crystal & case & functional & remark & result \\
\hline
α-cristobalite SiO2(101) with 4.9 single silanols per nm² & band of the Si-O stretch of O bonded to Si and Zr (mixed with the Zr-O stretch of O bonded to Si and Zr; one mode per cell) at the reacting site after the step Zr-O-H* + HfCl4 → Zr-O-HfCl3* + HCl (earlier: ZrCl4 binds at O-H and loses Cl as HCl, then H2O replaces the grafted group's Cl with OH, releasing HCl (three times)), 1.6 nm² cell & PBEsol & such values missed their lab check in r2SCAN+rVV10; the product may have lower forms & harmonic frequency 996 cm⁻¹ \\
Ru(0001) with hcp-site O at one-quarter-monolayer coverage in a (2×2) arrangement & band of the symmetric Ru-C stretch of CH2 bonded to C and two Ru (mixed with the skeletal bend at CH2 bonded to C and two Ru; one mode per cell) at the reacting site after the step ZnEt2 → ZnEt* + Et*, computational cell 1.0 nm² in area & PBEsol & such values missed their lab check in r2SCAN+rVV10; the product may have lower forms & harmonic frequency 413 cm⁻¹ \\
α-GaN & Be$_\text{i}$-Ca$_\text{Ga}$ complex, charge +1, C1 but nearly Cs symmetry, local vibrational mode: the 3rd highest of 9 found about its light atoms, mostly of atoms other than the defect's Be & PBEsol at r2SCAN's lattice & further local modes may be missing; may lie within the host's longitudinal optical band & harmonic vibrational frequency 731 cm⁻¹ \\
Si$_{0.5}$Ge$_{0.5}$(100)-(2×1):H (one H bonded to each dimer atom) & band of the symmetric C-H stretch of CH3 bonded to C (3 modes per cell) at the reacting site after the step Si-H* + Hf(NEtMe)4 → Si-Hf(NEtMe)3* + HNEtMe, computational cell 1.2 nm² in area & rev-vdW-DF2 & one random arrangement of the alloy; the product may have lower forms & intensity-weighted mean harmonic frequency 2938 cm⁻¹ \\